{"formula": "Li₂RhP₂", "sg": "#64", "xc": "r2SCAN", "calculated density [g cm⁻³]": 4.03, "decomposition energy ΔEd (compound minus competing phases) [meV/atom]": 33, "cohesive energy [eV per atom]": 3.91, "density of states at the Fermi level [per eV per atom]": 0.25}
{"formula": "Ca₅MgTi₆O₁₈", "sg": "#26", "xc": "r2SCAN", "frequency of the highest optical mode at q = 0 neglecting LO–TO splitting [cm⁻¹]": 818}
{"formula": "orthorhombic perovskite barium hafnium sulfide", "xc": "r²SCAN+rVV10", "effective hole mass mh* along the direction of largest mass [m_0]": 1.59, "energy separation to the next band at the valence band maximum [eV]": 0.04, "minimum energy separation to the next conduction band for states near the CBM [eV]": 0.03, "minimum energy spacing between the highest and second-highest valence bands near the band edge [eV]": 0.00, "energy of the lowest opposite-spin conduction state above the conduction band minimum [eV]": 0.00, "energy separation between the VBM and the opposite-spin valence band edge [eV]": 0.00}
{"formula": "LiSrP", "sg": "#62", "xc": "r²SCAN+rVV10", "dimensionless Fröhlich parameter α (electrons)": 1.25, "large-polaron binding energy Ep (electrons) [meV]": 44.8, "dimensionless Fröhlich parameter α (holes)": 1.19, "Eb of the large hole polaron [meV]": 42.8, "average energy of the polar LO modes [meV]": 35, "total (electronic + ionic) dielectric constant used for polaron modeling": 17.2}
{"formula": "SrBe₂", "sg": "#191", "xc": "PBE", "atomic volume [Å³ per atom]": 21.1}
{"formula": "BaPb(BO3)2", "sg": "R-3", "xc": "r2SCAN", "atomic volume [Å³ per atom]": 13.7}
{"formula": "BiTaO4", "sg": "Pnna", "experiment": "BiTaO4 (phase not stated): density = 9.149 g/cm³ (from XRD lattice parameters)", "xc": "r2SCAN", "calculated density [g cm⁻³]": 9.06, "decomposition energy ΔEd (compound minus competing phases) [meV/atom]": -32, "cohesive energy [eV per atom]": 6.03}
{"formula": "CsRbNaPO₄", "sg": "#11", "xc": "r2SCAN", "ΔHf [eV per atom]": -2.38}